{"formula": "Pd₂PtSe₃Te₃", "case": "neutral antisite platinum on the tellurium sublattice in a sheet, 36-atom supercell, referenced to the pure elements", "xc": "GGA-PBEsol", "defect formation energy [eV]": 2.04}
{"formula": "Cs8Ag3AuBi4", "sg": "C2/m", "xc": "PBE0", "calculated energy band gap [eV]": 1.93}
{"formula": "Al₈NiPt₃Ru₄", "sg": "I4/mmm", "xc": "SevenNet-l3i5 (machine-learned potential)", "bulk modulus K [GPa]": 183}
{"formula": "AgErTe₂", "sg": "P-42₁m", "case": "(100)-oriented surface, 3.5 Å slab", "xc": "GGA-PBEsol", "net magnetic moment μ [Bohr magnetons per atom]": 0.63}
{"formula": "scandium sesquitelluride", "sg": "P-1", "xc": "B3LYP", "calculated widest band gap in the vicinity of the Fermi level [eV]": 1.311, "calculated gap between the highest occupied and lowest unoccupied levels [eV]": 1.311}
{"formula": "Cs₃I₅Rb₂", "case": "slab cut parallel to the (100) plane, ≈8-Å-thick layer, film plane {211} in the underlying cubic frame", "xc": "sX-LDA", "calculated energy band gap [eV]": 3.18}
{"formula": "La₄Sc", "sg": "I4/mmm", "xc": "HSE", "density of electronic states g(E) within roughly 0.2 eV on either side of the Fermi level [states/eV per atom]": 1.060}
{"formula": "Ga₆PSb₅", "sg": "Pmm2", "case": "cadmium-on-gallium substitution (site 3 of 4), substituted fraction x = 1/24", "xc": "GGA-PBEsol", "calculated gap between the highest occupied and lowest unoccupied levels [eV]": 0.000}
{"formula": "Ba2YO3F", "sg": "P4/nmm", "case": "(100) surface, 4.3 Å film", "xc": "HSE12s", "calculated smallest direct gap [eV]": 3.894}
{"formula": "Hg₃Te₄Zn", "sg": "R3m", "case": "(11-20)-oriented surface, 11.3 Å slab", "xc": "N12", "calculated energy band gap [eV]": 0.64}
{"formula": "AuPt₃", "sg": "P4/mmm", "case": "(110)-oriented surface, 5.9 Å slab", "xc": "HSE", "density of electronic states g(E) within roughly 0.2 eV on either side of the Fermi level [states/eV per atom]": 0.488}
{"formula": "molybdenum mononitride", "sg": "P6₃/mmc", "case": "chlorine-on-nitrogen substitution, 25% Cl substitution", "xc": "PBEsol+DMFT", "largest persistent d-electron local moment in the paramagnet [μB]": 0.121, "largest instantaneous d-shell magnetic moment [μB]": 1.801}
{"formula": "CdHgSSe", "sg": "P3m1", "case": "(11-20)-oriented surface, 8.5 Å slab", "xc": "PBEsol+D3(BJ)", "ionization potential [eV]": 5.78}
{"formula": "Ag₄Ba₃Sn₂", "sg": "C2/m", "case": "(001)-oriented surface, 9.3 Å slab", "xc": "r²SCAN", "work function φ [eV]": 3.48}
{"formula": "AgCa₂GaSe₄", "sg": "I-42m", "xc": "optB88-vdW", "conduction-band effective mass [m0]": 0.20}
{"formula": "In₂Te₄Tl₂Zr", "sg": "P-1", "xc": "HSE", "calculated energy band gap [eV]": 0.51}
{"formula": "BiGaInSn₅", "sg": "P4/mmm", "xc": "DFT-LDA", "density of electronic states g(E) within roughly 0.4 eV on either side of the Fermi level [states/eV per atom]": 0.530}
{"formula": "CuZn₆Zr₂", "sg": "P-3m1", "xc": "HSE", "calculated energy band gap [eV]": 0.00}
{"formula": "BiCl₆CuTl", "sg": "C2", "xc": "PET-OMat-S (machine-learned potential)", "bulk modulus K [GPa]": 12}
{"formula": "BaGa", "sg": "I4/mmm", "case": "(100)-oriented surface, 7.3 Å slab", "xc": "DFT-LDA", "density of electronic states g(E) within roughly 0.2 eV on either side of the Fermi level [states/eV per atom]": 0.859}
{"formula": "Cu₂GeSe₂Te", "sg": "Imm2", "xc": "r²SCAN", "volume per atom [Å3/atom]": 23.2}
{"formula": "CuAlSSe", "sg": "Ama2", "xc": "PET-MAD-S 1.6 (machine-learned potential)", "volume per atom [Å3/atom]": 19.9}
{"formula": "CoPtZr₄", "sg": "I422", "xc": "EAM (force field)", "Voigt–Reuss–Hill shear modulus [GPa]": 26.87, "E_VRH [GPa]": 75.47, "single-crystal elastic constant C11 [GPa]": 150.0, "single-crystal elastic constant C12 [GPa]": 135.9, "single-crystal elastic constant C13 [GPa]": 110.2, "single-crystal elastic constant C33 [GPa]": 172.3}
{"formula": "Ga₅PdSc₃", "sg": "P31m", "case": "neutral gallium self-interstitial, supercell of 27 atoms", "xc": "HSE", "density of electronic states g(E) within roughly 0.4 eV on either side of the Fermi level [states/eV per atom]": 0.271}